Simulation summary

crystal; symmetry; system; method; remark; result
tetratantalum hafnium pentacarbide (HfTa4C5); C2/m, #12; V_C⁰ defect (next to 6 Ta), 30-atom cell, μ_i = μ_i(pure element); MACE-MPA-0 (machine-learned potential); -; formation energy 0.7 eV
AuIn; P4/mmm; (110) surface, 8.0 Å film; DFT-r2SCAN; -; work function 4.4 eV
Ca2Pd3Ge; R-3m, #166; Pd_Ge⁰ defect, 24-atom cell, μ_i = μ_i(pure element); DFT-r2SCAN; doubtful: it includes the strain energy of another functional's geometry; formation energy 0.4 eV
In2Ga2PAs3(11-20) surface; R3m, #160; slab thickness = 4.1 Å; PET-MAD-S 1.6 (machine-learned potential); -; surface energy 0.5 J/m²
AgAl4; R-3m; (10-11) surface, 5.0 Å film; vdW-DF2; doubtful: it includes the strain energy of another functional's geometry; surface energy 0.6 J/m²
antimony oxysulfide (Sb2OS2); C2/m, #12; 2D form, 2-layer slab; optB88-vdW; -; mean electron effective mass 0.97 electron masses
MnZnCl4; C2/m; -; rVV10; without LO-TO splitting; highest zone-center phonon frequency 246 cm⁻¹
GaAl2N3; Immm, #71; V_N⁰ defect (site 2 of 2), supercell of 30 atoms; revPBE; -; "net spin moment of the cell 0.918 μB; largest spin moment on one atom 0.170 μB"
In2Ga2AlP5; Cm, #8; In_Ga⁰ defect (site 1 of 2), 30-atom cell, μ_i = μ_i(pure element); DFT-PBE; doubtful: it includes the strain energy of another functional's geometry; formation energy 0.5 eV
indium monoselenide (InSe); -; 2D form; PBE0@PBE; -; electron affinity 3.7 eV
Zr; -; (10-11) film, about 10 Å thick, with Y for the outermost Zr; RPBE+SOC; -; work function 3.3 eV
Ga2AlSb3; Imm2; (100) surface, 8.7 Å film; DFT-PBEsol; -; electron affinity 4.1 eV
NiCu5(0 1 0) surface; C2/m, #12; slab thickness = 7.5 Å; DFT-r2SCAN; doubtful: it includes the strain energy of another functional's geometry; surface energy 1.9 J/m²
PtNiGeSi(1 0 0) surface; Pmn21, #31; slab thickness = 3.5 Å; DFT-PBEsol; -; surface energy 1.4 J/m²
Cd5HgS5Se; P31m, #157; V_Cd⁰ defect (next to 4 S), supercell of 36 atoms; DFT-PBEsol; doubtful; "net spin moment of the cell 0.495 μB; largest spin moment on one atom 0.048 μB"
In3GaAlP5; Imm2; (010) surface, 8.1 Å film; rev-vdW-DF2; -; computed band gap 1.2 eV
hafnium phosphide (HfP); Fm-3m, #225; (0 0 1) face, slab thickness = 15.7 Å; PET-OMAD-S (machine-learned potential); -; surface energy 0.8 J/m²
sodium hexafluoroarsenate (NaAsF6); Fm-3m, #225; (0 0 1) face, slab thickness = 12.1 Å; DFT (LDA); -; ionization potential 10.0 eV
GeBiSbTe4; R3m, #160; -; rVV10; -; lowest optical phonon at the zone centre (negative if imaginary) 34.42 cm⁻¹
lead(II) fluoride (PbF2); R-3m, #166; Se_F defect, -3% (111) epitaxial strain, dopant fraction 1/16; SevenNet-0 (machine-learned potential); -; substitution energy 4.4 eV
WMoN2; P3m1; (11-20) surface, 8.7 Å film; DFT-PBEsol; -; "mean distance to the nearest neighbour 1.979 Å; distance between the film's outermost nuclei 7.583 Å; shortest distance between two atoms 1.920 Å"
Janus SnSSe; P3m1, #156; 2D form, 2-layer slab; DFT (LDA); -; cleavage energy 0.3 J/m²
Na9SbP2; Immm; -; PET-MAD-S 1.6 (machine-learned potential); -; volume 22 Å³ per atom
Cd2Ti3O8; R-3m; -; WC; -; computed band gap 1.6 eV